DFT results

| Crystal | Symmetry | Case | Theory | Remark | Result |
|---|---|---|---|---|---|
| Ag2HgBr2I2 | P1 | +0.75% biaxial strain in the (010) plane | DFT (r2SCAN) | - | total energy per atom referenced to zero strain 0.161 meV per atom; mean in-plane normal stress in the tension-positive convention 0.099 GPa |
| CsRbCaCl4 | No. 107 | +2.4% biaxial strain in the (001) plane, other dimensions held | DFT (PBEsol) | - | total energy per atom referenced to zero strain 5.567 meV per atom; mean in-plane normal stress in the tension-positive convention 1.034 GPa |
| Cs4Ca2Te3S | Cm | +4.5% shear strain between [001] and [010] | DFT (r2SCAN) | - | total energy per atom referenced to zero strain 0.895 meV per atom; shear stress component 0.170 GPa |
| TlSbTeO6 | No. 149 | -1% biaxial strain in the (0001) plane | DFT (r2SCAN) | - | total energy per atom referenced to zero strain 2.581 meV per atom; mean in-plane normal stress in the tension-positive convention -2.491 GPa |
| Mg2Zn3SSe4 | No. 160 | -1.6% biaxial strain in the (10-10) plane | PET-OMat-S (machine-learned potential) | - | total energy per atom referenced to zero strain 3.617 meV per atom; mean in-plane normal stress in the tension-positive convention -1.511 GPa |
| B20 RuGe | - | +2% uniaxial strain along [111] | PET-OMat-S (machine-learned potential) | - | total energy per atom referenced to zero strain 4.288 meV per atom; stress along the uniaxial loading direction (positive for tension) 4.570 GPa |
| Mn3Rh | Pm-3m | +2.25% biaxial strain in the (001) plane, other dimensions held | DFT (r2SCAN) | doubtful | total energy per atom referenced to zero strain -185.8 meV per atom; mean in-plane normal stress in the tension-positive convention -29.32 GPa |
| Mg2Cd2SSe3 | No. 156 | -1% biaxial strain in the (11-20) plane | DFT-LDA | - | total energy per atom referenced to zero strain 1.052 meV per atom; mean in-plane normal stress in the tension-positive convention -0.686 GPa |
| Pb2MgSnTe4 | No. 160 | +2% biaxial strain in the (11-20) plane, other dimensions held | DFT (PBEsol) | - | total energy per atom referenced to zero strain 7.849 meV per atom; mean in-plane normal stress in the tension-positive convention 1.922 GPa |
| Bi3S3O2 | I4/mmm | +3% uniaxial strain along [100], other dimensions held | PET-OMAD-S+D3(BJ) (machine-learned potential) | - | total energy per atom referenced to zero strain 7.395 meV per atom; stress along the uniaxial loading direction (positive for tension) 3.930 GPa |
| ScGaAl2N4 | No. 25 | +2% biaxial strain in the (001) plane, other dimensions held | mBEEF | - | total energy per atom referenced to zero strain 10.27 meV per atom; mean in-plane normal stress in the tension-positive convention 7.612 GPa |
| MgZn4S3Se2 | No. 160 | +3.6% uniaxial strain along [1-100] | DFT (PBEsol) | - | total energy per atom referenced to zero strain 6.589 meV per atom; stress along the uniaxial loading direction (positive for tension) 2.819 GPa |
| SO2 | No. 19 | +1.5% shear strain between [001] and [010] | r2SCAN+D4 | - | total energy per atom referenced to zero strain 0.106 meV per atom; shear stress component 0.132 GPa |
| BaLuO6I | No. 149 | +2% biaxial strain in the (0001) plane | PBEsol+D3(BJ) | - | total energy per atom referenced to zero strain 7.938 meV per atom; mean in-plane normal stress in the tension-positive convention 4.012 GPa |
| TiO2 | Pna21 | +2% uniaxial strain along [010], other dimensions held | Buckingham (force field) | - | total energy per atom referenced to zero strain 2.738 meV per atom; stress along the uniaxial loading direction (positive for tension) 1.711 GPa |
| KClF6 | R-3 | +0.75% uniaxial strain along [11-20] | r2SCAN+D3(BJ) | - | total energy per atom referenced to zero strain 0.081 meV per atom; stress along the uniaxial loading direction (positive for tension) 0.247 GPa |
| ordered Rb2Se0.5Te0.5 | No. 166 | -3.6% biaxial strain in the (11-20) plane | r2SCAN+D4 | - | total energy per atom referenced to zero strain 8.786 meV per atom; mean in-plane normal stress in the tension-positive convention -0.853 GPa |
| InGa5Sb6 | No. 156 | -2% biaxial strain in the (10-10) plane | DFT (PBEsol) | - | total energy per atom referenced to zero strain 7.801 meV per atom; mean in-plane normal stress in the tension-positive convention -2.091 GPa |
| Ba2GeO4 | No. 139 | +2% uniaxial strain along [001], other dimensions held | rigid-ion Morse (force field) | - | total energy per atom referenced to zero strain 3.349 meV per atom; stress along the uniaxial loading direction (positive for tension) 3.522 GPa |
| Mg2LaHgP3 | No. 194 | +2.4% uniaxial strain along [11-20] | DFT (r2SCAN) | - | total energy per atom referenced to zero strain 3.999 meV per atom; stress along the uniaxial loading direction (positive for tension) 2.369 GPa |
| Be2PN3 | No. 36 | +1.5% uniaxial strain along [001], other dimensions held | DFT (PBEsol) | - | total energy per atom referenced to zero strain 2.995 meV per atom; stress along the uniaxial loading direction (positive for tension) 8.104 GPa |
| ZrSe5 | No. 63 | -0.8% uniaxial strain along [001] | optPBE-vdW | - | total energy per atom referenced to zero strain 0.384 meV per atom; stress along the uniaxial loading direction (positive for tension) -0.534 GPa |
| Cd3Zn2Se3STe | No. 8 | +2% uniaxial strain along [010], other dimensions held | DFT (r2SCAN) | - | total energy per atom referenced to zero strain 2.676 meV per atom; stress along the uniaxial loading direction (positive for tension) 1.590 GPa |
| zincite (ZnO) | - | -0.8% biaxial strain in the (11-20) plane | PET-OMAD-S (machine-learned potential) | - | total energy per atom referenced to zero strain 0.870 meV per atom; mean in-plane normal stress in the tension-positive convention -1.421 GPa |